Simulation summary

Ta5W [Cmmm, orthorhombic]; r2SCAN; electron-phonon coupling constant λ 0.774; 300 K electron mean free path 4.165 nm
Ge3Ga3Sb3SeS2 [P31m, trigonal]; vdW-DF3-opt2; enthalpy of mixing ΔH_mix from the P3m1 end members GeGaSbSe and GeGaSbS -1.208 meV atom⁻¹
VRuSi [P63/mmc]; r2SCAN; D(E) averaged from about 0.2 eV below to about 0.2 eV above EF 0.620 states/eV per atom
BaAg2S2 [P-3m1, trigonal]; TASK; calculated VBM–CBM gap 2.12 eV
BaLaCu2Bi2 [P-3m1, trigonal]; PBEsol; elastic stiffness constant C33 68.52 GPa; elastic stiffness constant C44 33.15 GPa; Poisson's ratio (Voigt–Reuss–Hill average) 0.266; polycrystalline longitudinal sound velocity 3.405 km s⁻¹; polycrystalline transverse sound velocity 1.922 km s⁻¹; Debye temperature from elastic wave velocities 211.2 K
K2PbSeSO8 [R3m, rhombohedral]; HSE06+BSE; Eb^exc of the direct-exciton ground state 1.494 eV; E_opt (first bright exciton) 4.874 eV; refractive index at 589 nm including excitonic effects 1.851
CdThF6 [Fm-3m, cubic]; HSE06; elastic stiffness constant C44 7.23 GPa; Poisson's ratio (Voigt–Reuss–Hill average) 0.358
Zn5S2SeTe2 [Cm, monoclinic], +1% isotropic strain within the (001) plane; Stillinger-Weber (force field) (remark: without LO-TO splitting); top zone-centre optical mode 426 cm^-1
Mg6NbV2Pb3 [C2/m, monoclinic], same cell size and shape as Mg6Ti2NbPb3; vdW-DF-C09; D(E) averaged from about 0.4 eV below to about 0.4 eV above EF 0.704 states/eV per atom; electron spin polarization in an energy window around EF 32.19 %; largest on-site spin moment 2.489 μB
SrNiSeO6 [P312, trigonal]; r²SCAN+rVV10; calculated VBM–CBM gap 1.65 eV
Pb3MgS2Se2 [R3m, rhombohedral]; r2SCAN; me* 0.27 mₑ
Ga3AlN4 [R3m, rhombohedral], +1.6% axial strain in the [11-20] direction; r2SCAN; cell volume per atom 11.2 Å³/atom